C8H2ClIN2S2Se2 (Pc, no. 7) by hybrid DFT (HSE06) -> calculated least direct gap 2.37 eV, calculated band gap with spin-orbit coupling 2.02 eV, calculated least direct gap with spin-orbit coupling 2.37 eV
YZr4O9 (P1, no. 1) by hybrid DFT (HSE06) -> calculated least direct gap 1.06 eV
SrSn2O3 (Pcca, no. 54) by hybrid DFT (HSE06) -> calculated least direct gap 2.99 eV, calculated band gap with spin-orbit coupling 2.76 eV, calculated least direct gap with spin-orbit coupling 2.99 eV
AgPdP2O7 (C2, no. 5) by hybrid DFT (HSE06) -> calculated least direct gap 0.91 eV
SrMn2S4 (Fdd2, no. 43) by hybrid DFT (HSE06) -> calculated least direct gap 1.38 eV
Na4Ga2S5 (P21/c, no. 14) by hybrid DFT (HSE06) -> calculated least direct gap 3.68 eV, calculated band gap with spin-orbit coupling 3.67 eV
Ca3MgSe4 (P4/mmm, no. 123) by hybrid DFT (HSE06) -> calculated least direct gap 2.95 eV, calculated band gap with spin-orbit coupling 2.80 eV, calculated least direct gap with spin-orbit coupling 2.80 eV
CH3N5 (P212121, no. 19) by hybrid DFT (HSE06) -> calculated least direct gap 5.00 eV, calculated band gap with spin-orbit coupling 4.94 eV
(NH4)2SO3·H2O (P21/c) by hybrid DFT (HSE06) -> calculated least direct gap 6.34 eV, calculated band gap with spin-orbit coupling 6.27 eV
Fe2(SeO4)3 (P21/c, no. 14) by hybrid DFT (HSE06) -> calculated least direct gap 3.91 eV
Rb2KSnF8 (P2/m, no. 10) by hybrid DFT (HSE06) -> calculated least direct gap 4.14 eV, calculated band gap with spin-orbit coupling 4.10 eV
Li6AmO6 (R-3m, no. 166) by DFT (r2SCAN) -> calculated least direct gap 0.65 eV, calculated band gap with spin-orbit coupling 0.56 eV
BiTiAsO5 (P-1, no. 2) by hybrid DFT (HSE06) -> calculated least direct gap 3.72 eV, calculated band gap with spin-orbit coupling 3.29 eV, calculated least direct gap with spin-orbit coupling 3.60 eV
Ca2TeF2 (I4/mmm, no. 139) by DFT (r2SCAN) -> calculated least direct gap 2.88 eV, calculated band gap with spin-orbit coupling 2.01 eV
Mg2ZnSeS2 (Cmc21) by GW (G0W0@r²SCAN) -> calculated least direct gap 4.56 eV, quasiparticle weight at valence top 0.79, quasiparticle weight at conduction bottom 0.82, calculated band gap with spin-orbit coupling 4.50 eV, calculated least direct gap with spin-orbit coupling 4.50 eV
Sr2VN3 (Cmcm) by hybrid DFT (HSE06) -> calculated least direct gap 1.92 eV, calculated band gap with spin-orbit coupling 1.79 eV